crystal & space group & case & theory & remark & E$_{a}$(H$_{2}$(g) dissociative adsorption, MLIP//MLIP) [eV] \\
\hline
TiNbSi$_{3}$Sb & Cmcm & (100) surface plane & PET-MAD, on structures that it relaxed and DFT didn't & on (100), with the saddle 0.35 eV below the gas & 0.00 \\
YRh$_{2}$Ge$_{2}$ & I4/mmm & (001) surface plane & PET-MAD (on structures that it relaxed, not DFT) & - & 0.46 \\